DFT-HSE06 gives monoclinic As1 Ba2 Sb1 Si1 (space group P21/m) (remark: doubtful: it includes the strain energy of another functional's geometry) a formation enthalpy of -0.86 eV atom⁻¹.
DFT-r2SCAN predicts that monoclinic Mg3 Nb2 Se8 (space group C2/m) (remark: doubtful) has an electron band mass of 1.67 m_e.
DFT-PBEsol gives orthorhombic Au1 Cu5 Sn2 (space group Pmm2) a formation enthalpy of -0.04 eV atom⁻¹.
SG4 predicts that D019 V3Sn has an electronic density of states near the Fermi level (within about 0.2 eV) of 1.342 states/eV per atom.